First-principles data

r2SCAN+rVV10 gives a CuInP2S6-type monolayer of AgGaP2Se6 (relaxed from a polar start) (remark: this method missed its lab check; it has no polar well) a z_cation − z_mid of 0.000 Å.
r2SCAN gives a CuInP2S6-type CuSbP2Se6 monolayer (relaxed from a polar starting point, upward polarization) (remark: the same calculation in r2SCAN+rVV10 missed its lab check) a z_cation − z_mid of 1.335 Å.